Computed values

Task: estimate the r²SCAN result for a configurationally random alloy of Pt<sub>3</sub>In<sub>0.75</sub>Zn<sub>0.25</sub> (space group #221).
Answer: mean nearest neighbour distances (Pt–In) 2.83 Å and mean nearest neighbour distances (Pt–Zn) 2.78 Å

Q: What does r²SCAN give for a configurationally random alloy of AuAlIn (space group #225)?
A: The mean nearest neighbour distances (Au–Al) is 2.66 Å and the mean nearest neighbour distances (Au–In) is 2.79 Å.

Task: estimate the r²SCAN result for a configurationally random alloy of Mo<sub>0.75</sub>Sn<sub>0.25</sub>Ni<sub>3</sub> (space group #59).
Answer: mean nearest neighbour distances (Mo–Ni) 2.54 Å and mean nearest neighbour distances (Sn–Ni) 2.61 Å

Task: estimate the r²SCAN result for a configurationally random alloy of Al<sub>0.633</sub>Rh<sub>0.367</sub>P (space group #216).
Answer: mean nearest neighbour distances (Al–P) 2.37 Å and mean nearest neighbour distances (Rh–P) 2.28 Å